Simulation summary

crystal  symmetry  case  method  remark  surface energy [J/m²]
tetragonal TiRu3RhAl3(110)  P4mm, tetragonal  d_slab = 6.4 Å  r2SCAN  -  2.45
rhombohedral Pd2Te3(11-20)  R-3m, rhombohedral  d_slab = 4.0 Å  HSE06  doubtful: it includes the strain energy of another functional's geometry  0.30
monoclinic Cu4ZnAl(010)  C2/m, monoclinic  d_slab = 7.0 Å  PBEsol  -  1.75
MoPt4  I4/m  (100) surface, 12.4 Å film  PBEsol  -  2.84
tetragonal Mg5Y(101)  P4/mmm, tetragonal  d_slab = 13.3 Å  HSE06  doubtful: it includes the strain energy of another functional's geometry  0.90
monoclinic Ba2HgAsSb(100)  P2_1/m, monoclinic  d_slab = 15.3 Å  PBEsol  -  0.31
cubic cerium monoxide(110)  Fm-3m, cubic  d_slab = 12.2 Å  SevenNet-l3i5 (machine-learned potential)  -  1.30
hexagonal radium oxide(11-20)  P6_3/mmc, hexagonal  d_slab = 7.8 Å  PBEsol  -  0.39